At the B3LYP-D4/C-PCM level, the sixth transition state in the aqueous cleavage of the Si-N bond of Si(NH2)3-N(CH3)2 (a cluster model of SiCN) by water (helped by H3PO4) (3 further explicit waters, etchant at 1 mol/L, associative path; at this point: Si-N breaks) shows a Si-N distance (bond to the leaving group) of 3.069 Å and a magnitude of the imaginary frequency of 65 cm-1.

At the r2SCAN meta-GGA level, a Ga atom (neighbours O at 1.82, 1.84 and 1.96 Å; H at 1.59 Å; nearest metal In at 3.20 Å; 1.59 Å from the defect) at an O vacancy holding two H (charge +2; as one H on metal and a hydroxyl; the missing O was bonded to 2 In and 2 Ga; nearest metals Ga at 1.8 Å, Ga at 2.2 Å, In at 2.4 Å, In at 2.5 Å and Zn at 3.5 Å) in amorphous phase of In-Ga-Zn-O with 4:2:3 cation stoichiometry (remark: such values missed their lab check; a learned potential made the glass) shows a quadrupole coupling C_Q of ⁷¹Ga of 26.0 MHz and a field-gradient asymmetry η of 0.47.

At the DD-PBE0 on HSE06 geometries level, Hg incorporated on the Ga sublattice (Hg_Ga) in InGaZnO4 (P2/m) (Ga and Zn ordered in rows, charge 0, spin 1/2, about Cs symmetry, nucleus: Ga with 5 O at 1.90 to 2.02 Å, 1.93 Å from the atom with the most spin) (remark: the isotropic part lacks core polarization) shows an isotropic ⁶⁹Ga hyperfine coupling a of -42.9 MHz and an axial ⁶⁹Ga hyperfine coupling b (A∥ = a + 2b) of -0.40 MHz.

At the ωB97M-V/SMD//B3LYP-D4 level, the intermediate in the aqueous cleavage of the Si-C bond of Si(OH)3-CH2SiH3 (a cluster model of SiC or SiCO) by HF (2 further explicit waters, etchant at 1 mol/L, dissociative path; at this point: with the bond broken and nothing in its place) shows an intrinsic atomic orbital charge on the central Si of 1.89 e and an intrinsic atomic orbital charge on the leaving C of -0.89 e.